DFT results

## Yb-substituted wurtzite AlN (4.17% cation-site substitution), stress-free, one quasi-random Al46Yb2N48 cell
LDA results
longitudinal sound speed along c at open circuit: 10.03 km/s